DFT results

Crystal, Case, Theory, Remark, Result
interstitial-type O defect near the interface of an orthorhombic Hf₀.₅Zr₀.₅O₂(100) layer on non-crystalline SiO₂, "a-SiO₂, 0.8 Å from interface 2, bonding 1 O + 1 Si (charge +2) / 1 Hf + 2 Si (charge -2)", HSE06, one site in one model; not converged with the cell's size; this method missed its lab check, thermodynamic transition level (0/-2) with respect to the valence band maximum of orthorhombic Hf₀.₅Zr₀.₅O₂ 2.80 eV; (0/-2) transition level below the conduction band minimum of orthorhombic Hf₀.₅Zr₀.₅O₂ 2.77 eV; 0/-2 CTL referenced to the VBM of amorphous SiO₂ 3.27 eV; depth of the (0/-2) defect level below the conduction band edge of amorphous SiO₂ 4.20 eV
O vacancy decorated with 2 H atoms in the interfacial region of orthorhombic Hf₀.₅Zr₀.₅O₂(100) on amorphous Al₂O₃, "z = 0.0 Å into amorphous Al₂O₃, with z = 0 at interface 1", TASK, one site in one model; a metastable level in HSE06; the same calculation in HSE06 missed its lab check, thermodynamic transition level (+2/+1) with respect to the valence band maximum of orthorhombic Hf₀.₅Zr₀.₅O₂ 4.39 eV; thermodynamic transition level (+1/0) with respect to the valence band maximum of orthorhombic Hf₀.₅Zr₀.₅O₂ 2.21 eV; thermodynamic transition level (0/-1) with respect to the valence band maximum of orthorhombic Hf₀.₅Zr₀.₅O₂ 4.97 eV; thermodynamic transition level (-1/-2) with respect to the valence band maximum of orthorhombic Hf₀.₅Zr₀.₅O₂ 4.72 eV